DFT results

[DFT-PBEsol] niccolite (nickel arsenide), +2.25% biaxial strain in the (0001) plane, other dimensions held (remark: without LO-TO splitting): top optical phonon = 291 cm-1
[WC] SrIn3 in Pm-3m (remark: without LO-TO splitting): top optical phonon = 141 cm-1
[PET-OMat-S (machine-learned potential)] PtCu6Ga in P-6m2 (remark: without LO-TO splitting): top optical phonon = 228 cm-1
[SevenNet-0 (machine-learned potential)] silver copper sulfide in Cmcm, -3% biaxial strain in the (001) plane, other dimensions held (remark: without LO-TO splitting): top optical phonon = 315 cm-1
[PET-OMat-S (machine-learned potential)] BaCa2Cu2Ga2 in R-3m (remark: without LO-TO splitting): top optical phonon = 186 cm-1
[SevenNet-l3i5 (machine-learned potential)] ZrNb3CrN5 in Imm2 (remark: without LO-TO splitting): top optical phonon = 563 cm-1
[DFT-PBEsol] GdBi2O4Cl in P4/mmm (remark: without LO-TO splitting): top optical phonon = 525 cm-1
[PET-OMat-S (machine-learned potential)] WTa2Co in R-3m (remark: without LO-TO splitting): top optical phonon = 209 cm-1